DFT results

Formula; System; Method; Remark; Ω_rel at q = 0 [Å3]; dE_f/dε for biaxial strain in the (001) plane, tension positive, q = 0 [meV/%]; dE_f/dε for uniaxial stress ∥ [100] (ε > 0 in tension, q = 0, min. over orientations) [meV/%]; Maximum ∂E_form/∂ε over orientations, uniaxial tension along [100] with lateral relaxation, charge state 0 [meV/%]
4H-SiC; P–H complex (P_Si–H_i), most favourable atomic arrangement for each defect charge; DFT (r2SCAN); not checked against measurements; 0.3; 11; -4; 9